compound, space group, case, theory, remark, result
interstitial H in amorphous In-Ga-Zn oxide (In:Ga:Zn = 2:3:1), -, mean over sites, HSE06 + transition-state theory with r²SCAN prefactors, a learned potential made the glass; not checked against measurements, "log10 of the intersite proton jump rate in Hz at 100 °C, lowest-barrier hop between O sites, charge state +1 5.5; log10 of the intersite proton jump rate in Hz at 250 °C, lowest-barrier hop between O sites, charge state +1 7.6; log10 of the intersite proton jump rate in Hz at 400 °C, lowest-barrier hop between O sites, charge state +1 8.7"
Σ3 (112)[11̄0] symmetric tilt grain boundary of CsCl-structured NiAl with substitutional P on Al sites, -, with 1.24 solute atoms per square nanometre, r2SCAN meta-GGA, not checked against measurements, "ΔE_seg, most stable site, referenced to the like site in bulk NiAl (negative for binding) -0.39 eV"
"La on the Zr sublattice at the 180° domain boundary on (100) in polar orthorhombic ZrO₂ (Pca2_1, No. 29)", -, "wall without tetragonal-mode reversal or polar-layer shift, moving with O kept inside its cation tetrahedron, one q = -1 defect per 51 Å² of wall, located at (0, 0, 0) in the non-polar parent cell", r²SCAN on r²SCAN+rVV10 geometries, not checked against measurements; depends on the cell's width, "barrier to domain-wall motion in the defect-free reference, same wall area 0.182 eV"
gas-phase reaction [Pb(OEt)2]2 → 2 Pb(OEt)2, -, -, a collision-limit estimate on ωB97M(2)//PBE0-D3(BJ), not checked against measurements, log10 of an upper bound on the high-pressure rate constant in s⁻¹ at 200 °C 0.4; log10 of an upper bound on the high-pressure rate constant in s⁻¹ at 300 °C 3.7; log10 of an upper bound on the high-pressure rate constant in s⁻¹ at 400 °C 6.1
Cu2O(100) with 5.6 bridging OH per nm² (a model of copper's native oxide) versus amorphous SiO2 with 4.1 OH per nm², -, "initial uptake of Hf(NO3)4 with no inhibitor, precursor at 10 Pa", transition-state theory on optB88-vdW//r²SCAN+rVV10 (no better than guessing on published processes), "r2SCAN+rVV10 missed its lab check on sticking probabilities; first steps on ideal surfaces, not a film's selectivity; one patch of a glass that a learned potential made; the slab has a lower form; this approach missed its lab check on selectivity", base-10 logarithm of the oxidized-Cu-to-SiO₂ uptake rate ratio at 250 °C 2.4; base-10 logarithm of the oxidized-Cu-to-SiO₂ uptake rate ratio at 350 °C 3.0
polar orthorhombic Hf₀.₅Zr₀.₅O₂ with Ce substituting for 6.25% of the cations, -, "film orientation (001), biaxial strain -1%, alloy model: one Hf₁₅Zr₁₅Ce₂O₆₄ SQS, domain state: single, tensor axes: 1 = long axis, 3 = P direction from the fluorite reference", DFT (PBEsol), not checked against measurements, elastic constant C44 85 GPa; elastic constant C55 88 GPa; elastic constant C66 129 GPa
the reaction CH3NHCH2* → CH3NHCH* + H* on Si-terminated CoSi2(111), -, -, harmonic transition-state theory on rev-vdW-DF2, this method missed its lab check on barriers, log10 of the forward rate constant in s⁻¹ at 200 °C 9.3; log10 of the forward rate constant in s⁻¹ at 300 °C 10.1; log10 of the forward rate constant in s⁻¹ at 400 °C 10.7; log10 of the reverse reaction rate per site in s⁻¹ at unit coverages and 300 °C 10.2
gaseous W(CO)5(OH2)⁺, -, "doublet, cation of: aquapentacarbonyltungsten", ωB97X-D3(BJ), -, "Hirshfeld partial charge on tungsten 0.18 e; minimum Hirshfeld charge on a single CO ligand 0.08 e; Hirshfeld charge of the most positive CO ligand 0.11 e; Hirshfeld charge on the aqua ligand 0.31 e; Hirshfeld spin density on W 0.63; min. Hirshfeld spin pop., single carbonyl ligand 0.05"
transition state 2 for aqueous-phase rupture of the Ge–Si bond by F⁻ in a GeF₃-SiH₃ cluster representing SiGe, -, "3 further explicit waters, etchant at 1 mol/L, associative path; at this point: Ge-O forms", B3LYP-D4/C-PCM, -, "Ge–Si(leaving group) distance 2.386 angstrom; magnitude of the imaginary frequency ν‡ 51 cm^-1; r(Ge–O, forming) 2.566 angstrom; entering group–reaction centre–leaving group angle 77 °"
antipolar orthorhombic (Pbca) ZrO2 with Ga on 3.12% of the cation sites and F on 1.56% of the anion sites, -, "stress-free, one quasi-random Zr31GaO63F cell", r²SCAN+rVV10, -, "effective number of nearest neighbors of F 2.7; d_mean(F), bond length 2.227 angstrom"
Nd-substituted polar orthorhombic ZrO₂ with Nd on 6.25% of cation sites and 1.56% of the O sites vacant to compensate it, -, "unstressed, one Zr₃₀Nd₂O₆₃ special quasi-random structure, single-domain, long axis labelled 1, positive 3 along the polarization relative to the fluorite parent phase", r²SCAN+rVV10, not checked against measurements, elastic constant C11 347 GPa; elastic constant C22 359 GPa; elastic constant C33 354 GPa; elastic constant C23 119 GPa; elastic constant C13 107 GPa; elastic constant C12 137 GPa
gaseous SnCl4, -, name: tin tetrachloride, ωB97X-D3(BJ), -, Hirshfeld partial charge on tin 0.56 e; Hirshfeld charge on each Cl atom -0.14 e
gas-phase dissociative electron attachment e⁻ + GaH(OtBu) → GaH⁻ + OtBu, -, -, PBE0-D3(BJ)//ωB97X-D3(BJ), not checked against measurements, reaction threshold energy from thermochemistry at 0 K 2.17 eV
extra ruthenium atom in fluorosilicate glass (SiOF) with F content of 7%, -, "q = +1 e, Fermi level in mid-gap, arithmetic mean over the global-minimum sites of the cells", r2SCAN meta-GGA, not checked against measurements; the glass is a bond-switching model, solution energy with bulk ruthenium as the reference state 4.69 eV; solution energy referenced to the isolated Ru atom -1.58 eV
Si₃₀C₁₀O₅₅H₃₀ model of organosilicate glass (SiCOH) with a methyl-to-silicon ratio of 1:3, -, "reaction Si-O + HF → Si-F + H-O of one molecule with one Si-O bond, reactant complex, for one Si–O bond (1.64 Å, Si–O–Si angle 124°) chosen for a low-lying TS, with 3 O and 1 C around the attacked Si and 2 Si around the leaving O", r²SCAN+rVV10, the glass is a bond-switching model, Bader charge on Si at the site of attack 3.14 e; q_Bader(leaving O) -1.62 e; Bader charge of the fluorine from the molecule -0.80 e; Bader charge of the transferred hydrogen 0.75 e
reactant complex of the gas-phase abstraction Ir(EtCp)(chd) + H → Ir(cyclo[CH2CHCHCHCHCH])(EtCp) + H2, -, "doublet; chd: 1,3-cyclohexadiene", PBE0-D3(BJ)//ωB97X-D3(BJ), not checked against measurements, ΔH_298 with respect to the isolated reactants -104.6 kJ mol⁻¹
a-In–Ga–Zn–O with cation ratio In:Ga:Zn = 4:1:1, -, "In atom (neighbours O at 2.12, 2.14, 2.15, 2.19 and 2.21 Å; H at 1.95 Å; nearest metal Ga at 3.09 Å; 1.95 Å from the defect) at an O vacancy holding one H (charge +1; as H on metal; the missing O was bonded to 3 In and 1 Ga; nearest metals In at 2.2 Å, In at 2.3 Å, Zn at 2.8 Å, In at 2.8 Å and Ga at 3.3 Å)", LAK ΔSCF on r²SCAN geometries, "not checked against measurements; a learned potential made the glass; without the cell's charged background, about 0.2 eV higher per unit of positive charge", In 3d BE shift vs. mean In BE of the defect-free film -0.09 eV
the gas-phase dissociative ionization e⁻ + CFCl → CF + Cl⁺ + 2 e⁻, -, -, B2GP-PLYP-D3(BJ)//ωB97X-D3(BJ), this method's mean absolute error is over its lab check's limit, reaction threshold energy from thermochemistry at 0 K 16.17 eV
H interstitial in amorphous In-Zn-O (In:Zn = 5:1), -, "q = +1, O–H group with O–In = 2.11, 2.15 Å and H···O = 1.71 Å to the next O", r2SCAN meta-GGA, a learned potential made the glass; this method's wavenumbers just missed their lab check, harmonic O–H stretch wavenumber 3119 cm^-1; O-H bond length 0.995 angstrom; net charge on H by Bader partitioning 0.61 e
IrSi (iridium monosilicide), Pnma, "freestanding 0.83-nm-thick (100)-oriented thin film, atomic layers: 9, termination: Si on Ir (both surfaces), as-cut outer layer spacing: 1.00 Å", RPBE on rescaled r²SCAN geometries, -, Fermi-level DOS per atom 0.561 states/(eV atom)
gas-phase dissociative electron attachment e⁻ + CuCp(OH) → CuCp⁻ + OH, -, -, ωB97M-V//ωB97X-D3(BJ), not checked against measurements; the double hybrid and the other functionals disagree; a structure keeps a stray imaginary mode, reaction threshold energy from thermochemistry at 0 K 2.11 eV
zinc blende gallium phosphide, F4̄3m, "Y at the Ga position (Y_{Ga}), neutral, defect concentration 1 × 10²⁰ cm⁻³", PBEsol (partly with r²SCAN force constants) + T-matrix and Boltzmann transport, "the same calculation in r2SCAN missed its lab check; from a small supercell, whose images affect the defect strongly", mean rate of pure mass-difference scattering of phonons by defects at 0.5 THz 0.00085 ns⁻¹; mean rate of pure mass-difference scattering of phonons by defects at 1 THz 0.017 ns⁻¹; mean rate of pure mass-difference scattering of phonons by defects at 1.5 THz 0.12 ns⁻¹; mean rate of pure mass-difference scattering of phonons by defects at 2 THz 0.86 ns⁻¹; mean rate of pure mass-difference scattering of phonons by defects at 3 THz 7.1 ns⁻¹
beta-silicon nitride, -, "O at an interstitial site (Oᵢ), defect charge of -2", HSE06 (partly with r²SCAN force constants) + T-matrix, not checked against measurements; the defect's scattering is probably a little low; a weak resonance can come from the cell's size; this method makes the pure crystal's conductivity far too high, phonon frequency at the scattering resonance 5.4 THz
wurtzite GaN alloyed with Sb at 8.33% of the cation sites, -, "fully relaxed, single Ga₄₄Sb₄N₄₈ SQS", DFT (PBEsol), "the same calculation in r2SCAN+rVV10 missed its lab check; the gap is narrow, which makes responses unsure", "in-plane optical dielectric constant (perpendicular to c) 6.80; ε∞,∥ 7.16"
amorphous InGaZnO4 of low density (4.75 g/cm³), -, "Ga atom (bonded to 4 O; 3.68 Å from the defect) at an O vacancy (charge +2; the missing O was bonded to 3 In; nearest metals In at 2.2 Å, In at 2.3 Å, In at 2.6 Å, Ga at 3.3 Å and Zn at 3.7 Å)", LAK on r²SCAN geometries, such values missed their lab check; a learned potential made the glass; includes a lasting rearrangement of the glass, ⁷¹Ga QCC (C_Q) 12.7 MHz
"molecular O₂ trapped interstitially in an amorphous In/Ga/Zn oxide, In:Ga:Zn = 1:1:2", -, void-adjacent site whose q = 0 configuration is triplet O₂ with neither O metal-bound, HSE06 (relaxed in HSE06), "a learned potential made the glass; not checked against measurements, and a related check on crystals missed; one site in one model", Ec − ε(0/2−) 0.39 eV; Ec − ε(0/−) 0.39 eV; Ec − ε(−/2−) 0.38 eV
aqueous cleavage of the Si-O bond of Si(CH2NH2)(OH)2-OSiH3 (a cluster model of a low-k film or a silane's monolayer) by water (helped by H3PO4), -, "plus 3 explicit H2O, etchant conc. 1 M, proceeding associatively", PBE0-D3(BJ)/SMD//B3LYP-D4, this method missed its lab check; the change with temperature is unreliable, "log10 k (Eyring, per bond, k in s⁻¹, 80 °C, 1 M etchant) 4.3; log10 k (Eyring, per bond, k in s⁻¹, 160 °C, 1 M etchant) 5.8"
amorphous In-Ga-Zn oxide (In:Ga:Zn = 5:1:3), -, "Zn atom (neighbours O at 1.89, 1.90 and 1.90 Å; nearest metal Zn at 3.06 Å; 2.28 Å from the defect) at an O vacancy (charge +2; the missing O was bonded to 2 In and 2 Zn; nearest metals Zn at 2.3 Å, In at 2.6 Å, Zn at 2.8 Å, In at 2.8 Å and Ga at 3.1 Å)", r²SCAN ΔSCF, "not checked against measurements; a learned potential made the glass; includes a lasting rearrangement of the glass; without the cell's charged background, about 0.2 eV higher per unit of positive charge", Zn 2p BE shift vs. mean Zn BE of the defect-free film 1.23 eV
"H-covered Ru(0001) (θ = 1 ML, fcc sites)", -, "surface Ru atom (bonded to 2 H and 9 Ru; level with the adsorbate-free surface's top heavy atom; one of 2 alike) beside reacted CF2 (turned into CHF2 (with H from the slab, on Ru)), adsorption density 0.99 nm⁻²", r²SCAN on r²SCAN+rVV10 geometries, other products may be lower, "net Bader charge of the ruthenium atom in the ground state 0.14 e; Ru Bader charge (core-hole state, incl. hole charge) -0.17 e; initial-state Ru 3d5/2 CLS range over like atoms (max − min) 0.10 eV"
aqueous cleavage of the Si-O bond of Si(OH)2-O in the ring Si(OH)2O(SiH2O)3 (a cluster model of SiO2) by HF with H3O⁺, -, "associative reaction path, 1 M etchant as a preformed complex, 3 added explicit waters", r²SCAN-D4/SMD//B3LYP-D4, this method missed its lab check, activation free energy at 25 °C (largest rise from the reactants or any earlier minimum) 56.7 kJ mol⁻¹; common logarithm of the transition-state theory (TST) rate per bond per second with 1 molar pre-associated etchant at 25 °C 2.9
monoclinic HfO2, P21/c, "interstitial N, net spin 0 μB at charge +1 and 1 μB at charge 0, in a metastable form at charge +1", DD-r²SCAN + one-dimensional multiphonon theory with HSE06 coupling, "a lower electronic state was found; one vibration describes it poorly; the host also self-traps holes; such values missed their lab check badly, and real capture can be far faster", direct MPE hole capture cross section at room temperature (initial charge 0) 1.1e-18 cm²
pristine rhodium (111) substrate, -, "N atom (bonded to 3 Rh of the surface) of reacted NF3 (split into N (on Rh) and 3 × F (on Rh)), adsorption density 1.01 nm⁻²", RPBE ΔSCF on r²SCAN+rVV10 geometries, not checked against measurements; other products may be lower, "N 1s binding energy shift relative to N bonded to 3 F in gas-phase NF₃, with the work function of the adsorbate-free surface added -11.48 eV"